DFT results

| Compound | Space group | Case | Method | Result |
|---|---|---|---|---|
| BaSr2Ti3O9 | P-3m1 | -0.5% biaxial strain in the (0001) plane | PBEsol | mean electron mass 0.55 electron masses |
| TaTiAl10 | P312 | - | PET-OMat-S (machine-learned potential) | energy of formation -0.18 eV per atom |
| B2SbP | P-4m2 | - | PET-OMat-S (machine-learned potential) | shear modulus (Hill average) 100.8 GPa; Young's modulus (Hill average) 235.6 GPa; elastic constant C11 259.3 GPa; elastic constant C12 31.93 GPa; elastic constant C13 66.36 GPa; elastic constant C33 220.4 GPa |
| GaAlN2 | Pm | -1.5% biaxial strain in the (100) plane | HSE06@PBE | calculated band gap 3.16 eV |
| LaLuAl2O6 | R32 | - | HSE06@PBE | calculated smallest direct gap 7.103 eV |
| PbSnS2 | R3m | - | r2SCAN | hole mass (harmonic mean over directions) 0.422 m_e |
| SrRu2TiO6 | P4/mmm | - | r2SCAN | energy of formation -1.62 eV per atom |
| AlB3As4 | Imm2 | - | HSE06+D3(BJ)-ATM | calculated band gap 0.86 eV |